Calculated properties

Q: What does r2SCAN+U+rVV10 give for rhombohedral MoCu6O8 (R-3)?
A: The K_0 is 157 GPa.

Task: estimate the DFT-r2SCAN result for tetragonal YKC8O8 (P4/mcc).
Answer: total magnetic moment per atom 0.0 Bohr magnetons per atom

Q: What does DFT-r2SCAN give for monoclinic SrSiN2 (P21/c)?
A: The shear modulus of elasticity is 39 GPa and the E is 104 GPa.

Q: What does DFT-r2SCAN give for Ca2AsF (Pmmn)?
A: The enthalpy of formation is -2.4 eV atom⁻¹.

Task: estimate the r2SCAN+rVV10 result for an orthorhombic beryllium silicon nitride(210) slab (Pna21).
Answer: specific surface energy 2.9 J/m^2

Q: What does DFT-r2SCAN give for CaHg8 (I4/mmm)?
A: The theoretical bandgap energy is 0.0 eV.

Task: estimate the DFT-r2SCAN result for a rhombohedral AlScCO(01-15) slab (R-3m).
Answer: specific surface energy 1.7 J/m^2

Q: What does DFT-r2SCAN give for a cubic ZnCa3O(110) slab (Pm-3m)?
A: The specific surface energy is 0.7 J/m^2.

Task: estimate the the RPA on formation and cohesion (on r2SCAN's orbitals) result for hexagonal Pt2CaB (P6222).
Answer: RPA energy of formation ΔE_f -0.77 eV atom⁻¹ and cohesive energy in the random-phase approximation 5.34 eV atom⁻¹

Task: estimate the DFT-r2SCAN result for a monoclinic BeHf2Si(20-1) slab (P21/m).
Answer: vacuum work function 3.8 eV

Task: estimate the DFT-r2SCAN result for MnTiO3 (Pnma).
Answer: enthalpy of formation -2.8 eV atom⁻¹
Experimentally, MnTiO3 (pyrophanite, R-3) has a formation enthalpy of -1358.6 kJ/mol, or -2.8162 eV/atom (298.15 K).

Q: What does DFT-r2SCAN give for hexagonal Al5Mn (P-62m)?
A: The volume is 15 Å³ per atom.